Calculated properties

We ran DFT-PBEsol on Pb5HgS6 (C2/m, monoclinic) (under biaxial strain of -0.8% in the (001) plane) and found that its E_strain is 0.800 meV atom⁻¹ and its average in-plane normal stress (+ tensile, − compressive) is -0.587 GPa.